| Formula | Symmetry | System | Functional | Work function [eV] |
|---|---|---|---|---|
| N3 Sc2 Zr1(0 1 0) surface | Immm | - | r2SCAN meta-GGA | 2.07 |
| BaLaCu4 | P6/mmm | (10-13) surface | r2SCAN meta-GGA | 2.39 |
| Hf3 Pt1(3 2 1) surface | Pm-3n | - | r2SCAN meta-GGA | 3.61 |
| Al1 Nb2 Os4 Sc1(2 0 1) surface | P4/mmm | - | r2SCAN meta-GGA | 4.00 |
| LaY2IrN | Cmcm | (132) surface | r2SCAN meta-GGA | 2.64 |
| Ni3In | P63/mmc | (10-10) surface, no spin | r2SCAN+rVV10 | 4.56 |
| Mg1 Rh2 Sn2(10-10) surface | P-3m1 | - | r2SCAN meta-GGA | 3.72 |
| Cu2 La1 Si2(1 1 2) surface | I4/mmm | - | r2SCAN meta-GGA | 3.97 |
| Ag2 Zn2 Zr3(0 0 1) surface | I4/mmm | - | r2SCAN meta-GGA | 4.42 |
| Cs1 Hf2 P1 Te2(0001) surface | P-3m1 | - | r2SCAN+rVV10 | 2.02 |
| C3 Hf1 Ta2(1 0 -1) surface | C2/m | - | r2SCAN meta-GGA | 3.33 |
| Rh2 Sn1 Ti1(1 1 2) surface | I4/mmm | - | r2SCAN meta-GGA | 4.28 |
| In4 Mg3(1 7 1) surface | Cmmm | - | r2SCAN+rVV10 | 3.87 |
| B4 N2 Si2 Zr5(0001) surface | P-3m1 | - | r2SCAN meta-GGA | 4.87 |
| Al1 Co1 Ga2(1 3 1) surface | Cmcm | - | r2SCAN meta-GGA | 4.40 |
| Ge3 Ta4 W1(2 1 1) surface | I4/mcm | - | r2SCAN meta-GGA | 4.39 |
| Li6CuAl2 | R-3m | (10-10) surface | r2SCAN meta-GGA | 3.72 |
| B2 Ni3 Y1(20-21) surface | P6/mmm | nonmagnetic calculation | r2SCAN meta-GGA | 3.69 |
| As1 Si1 Ta1(0 1 1) surface | Pnma | - | r2SCAN meta-GGA | 4.82 |
| Pt4 Re1(2 3 1) surface | I4/m | - | r2SCAN meta-GGA | 5.34 |
| Co2HfAl | Fm-3m | (221) surface | r2SCAN meta-GGA | 3.70 |
| Co1 Fe1 Ge1 Sb1 Ta2(1 0 1) surface | I2_12_12_1 | nonmagnetic calculation | r2SCAN+rVV10 | 4.22 |
| V2 W1(2 1 1) surface | I4/mmm | - | r2SCAN meta-GGA | 4.10 |
| Cu2 Ga3 Hf2(0 1 0) surface | Cmcm | - | r2SCAN meta-GGA | 4.45 |